Calculated properties

Task: estimate the HSE06 result for Ca4ZnO5 [I4, no. 79].
Answer: E_f -2.6 eV atom⁻¹

Q: What does HSE12s give for Ti2AlN MAX phase (+3.38% shear strain between [0001] and [11-20])?
A: The computed VBM–CBM gap is 0.0 eV.
When unstrained Ti2AlN (MAX phase, P63/mmc) is measured, the band gap is 0 eV (a metal, no gap).

Task: estimate the PBEsol result for ordered PdAl0.5Ga0.5Te4 [P-1, no. 2].
Answer: DOS within ~0.4 eV of E_F 0.466 states/eV per atom, isotropic shear modulus μ (Hill approximation) 24.45 GPa, VRH Young's modulus 64.93 GPa, Γ-point frequency of the computational cell's topmost phonon branch 275.4 cm⁻¹, formation energy referenced to the C2/m phases of PdAlTe4 and PdGaTe4 1.119 meV atom⁻¹ and ν (Hill average) 0.328

Q: What does mBEEF give for LaAgAu3 [Imm2, no. 44]?
A: The DOS within ~0.4 eV of E_F is 0.391 states/eV per atom.

Q: What does PBEsol give for Ti2ZnSn [P4/mmm, no. 123]?
A: The atomic volume is 17 A^3/atom.

Q: What does LDA give for CuIn [P63/mmc] (-3% uniaxial strain along [1-100]) (remark: doubtful: the k-mesh, or the interpolation on it, may be too coarse; without LO-TO splitting)?
A: The maximum zone-center phonon frequency (no LO-TO splitting) is 260 cm⁻¹.

Q: What does TPSS give for ordered Cd0.4Hg0.6S0.2Se0.2Te0.6 [Cm, no. 8] (remark: doubtful: it includes the strain energy of another functional's geometry)?
A: The E_f is -0.3 eV atom⁻¹.

Task: estimate the PBEsol result for SrHfAu2 [P4/mmm, no. 123] (on the lattice of SrHfPd2).
Answer: wavenumber of the lowest-lying optical phonon at the Brillouin zone centre (negative if imaginary) 77.98 cm⁻¹

Task: estimate the GFN1-xTB (tight binding) result for Ga4PAs2Sb [R3m].
Answer: elastic modulus C44 23.21 GPa, ν (Hill average) 0.347, empirical Vickers hardness estimate 3.028 GPa, longitudinal wave velocity of the polycrystalline aggregate 4.201 km s⁻¹, transverse sound velocity v_t of the polycrystalline aggregate 2.032 km s⁻¹ and Debye characteristic temperature from elastic data 233.0 K

Q: What does PET-MAD-S 1.6+D3(BJ) (machine-learned potential) give for KAgCdSe2 [P2/c]?
A: The E_f is -0.8 eV atom⁻¹.

Task: estimate the PBEsol result for Ag2SCl6 [C2/m, no. 12].
Answer: average electron effective mass 0.75 m_0

Task: estimate the mBEEF result for 4Ha-TaSe2 (-1% biaxial strain in the (0001) plane).
Answer: DOS within ~0.4 eV of E_F 0.630 states/eV per atom

Q: What does HSE06 give for Ga2NSb [Pmc21, no. 26] (-1.2% uniaxial strain along [100])?
A: The atomic volume is 19 A^3/atom.

Q: What does DD-r2SCANH give for MgTiIrGa [F-43m, no. 216] (+2% uniaxial strain along [111], other dimensions held)?
A: The computed E_g (direct) is 1.535 eV.

Q: What does HSE06 give for ordered Mg0.4Cd0.6S0.8Se0.2 [R3m, no. 160] (+0.75% biaxial strain in the (10-10) plane)?
A: The computed VBM–CBM gap is 2.0 eV.

Q: What does PBEsol give for SrMg3Ge2 [Pn-3m]?
A: The E_f is -0.2 eV atom⁻¹.

Q: What does HSE06 give for Cd3Ga2 [P-3m1]?
A: The computed VBM–CBM gap is 0.0 eV.

Q: What does TASK give for MgHgZn2Se4 [P-4m2]?
A: The average electron effective mass is 0.18 m_0.

Q: What does HSE06 give for Ga4In2N4SbP [Cm, no. 8]?
A: The E_f is -0.1 eV atom⁻¹.

Q: What does SevenNet-l3i5 (machine-learned potential) give for YSc3O8 [Cm] (-0.8% biaxial strain in the (010) plane)?
A: The strain energy per atom is 1.040 meV atom⁻¹ and the mean in-plane normal stress in the tension-positive convention is -1.808 GPa.

Task: estimate the HSE06 result for Li3NbS4 [P-43m, no. 215].
Answer: computed E_g (direct) 4.096 eV

Task: estimate the r2SCAN result for Cu2HgPbS4 [I-42m] (at 1 GPa).
Answer: computed VBM–CBM gap 0.0 eV

Q: What does PBEsol+D3 give for Cs2FCl [R-3m, no. 166]?
A: The computed VBM–CBM gap is 5.0 eV.

Q: What does PBEsol on HSE06 bands+SOC give for HfSeH2 [I4mm, no. 107]?
A: The electron mobility averaged over all directions at 300 K is 194.0 cm²/Vs, the μ_n (⊥ c, T = 300 K) is 171.0 cm²/Vs, the c-axis component of the electron mobility tensor at 300 K is 240.1 cm²/Vs, the Tr(μ_h)/3 at T = 300 K is 304.1 cm²/Vs, the basal-plane hole mobility at 300 K is 184.1 cm²/Vs and the hole drift mobility μ_p (∥ c, T = 300 K) is 544.0 cm²/Vs.

Task: estimate the evGW0@PBEsol result for m-HfO2 (+2% uniaxial strain along [001]).
Answer: computed VBM–CBM gap 6.0 eV
Measurements on unstrained HfO2 (monoclinic, P21/c) find a band gap of 5.7 eV.

Task: estimate the r2SCAN result for CsRbThSnS4 [P2/m].
Answer: average electron effective mass 0.74 m_0

Task: estimate the rev-vdW-DF2 result for ordered In0.75Ga0.25P0.5Sb0.5 [R3m, no. 160] (+2.4% biaxial strain in the (0001) plane).
Answer: DOS within ~0.2 eV of E_F 0.054 states/eV per atom, strain energy per atom 10.71 meV atom⁻¹ and mean in-plane normal stress in the tension-positive convention 2.249 GPa

Q: What does PBEsol give for SrLi2O2 [I41/amd, no. 141] (remark: doubtful)?
A: The directionally averaged hole effective mass (harmonic mean) is 1.666 m_0.

Task: estimate the M08-HX result for CdZn5O6 [Pmm2, no. 25].
Answer: computed VBM–CBM gap 5.3 eV

Task: estimate the PBEsol result for TiRu5Al4 [P4/mmm, no. 123].
Answer: DOS within ~0.2 eV of E_F 0.758 states/eV per atom, isotropic shear modulus μ (Hill approximation) 110.8 GPa, VRH Young's modulus 285.1 GPa, elastic modulus C11 358.2 GPa, elastic modulus C12 152.8 GPa and elastic modulus C13 153.8 GPa

Task: estimate the HSE06 result for HfMoGaC [P-3m1] (remark: doubtful: it includes the strain energy of another functional's geometry).
Answer: E_f -0.5 eV atom⁻¹

Task: estimate the r2SCAN result for In3AlAs3Sb [Pmm2] (at 2 GPa).
Answer: atomic volume 28 A^3/atom